According to r²SCAN, NbMoAs2 (space group P3m1) has a volume of 17 Å³ per atom.
At the r²SCAN level, Al4NPAs2 (space group No. 111) (remark: without LO-TO splitting) shows a top optical phonon of 504 cm⁻¹.
According to GGA-PBEsol, ScRh2PtB (space group No. 123) has a volume of 14 Å³ per atom.
At the GGA-PBEsol level, Ge2Sn4SiC (space group No. 38) shows a volume of 25 Å³ per atom.
According to GGA-PBEsol, Mg2SSe (space group No. 115) (+2.4% uniaxial strain along [001], other dimensions held) has an energy relative to the unstrained cell of 2.707 meV/atom and a uniaxial stress, positive in tension of 1.506 GPa.
At the PET-MAD-S 1.6 (machine-learned potential) level, Al5P3Sb2 (space group No. 160) shows a bulk modulus of 66 GPa.
According to r²SCAN, Pd3Cd (space group Pm-3m) has a density of states within about 0.2 eV of the Fermi level of 0.919 states/eV per atom.
According to WC, Mg4ZnO5 (space group No. 71) has a mean electron mass of 0.31 electron masses.